hexagonal Ir$_3$Nb in P6$_3$/mmc, on the lattice of WIr3
functional: PET-OMat-S (machine-learned potential)
remark: without LO-TO splitting
highest Γ-point phonon frequency: 222 cm-1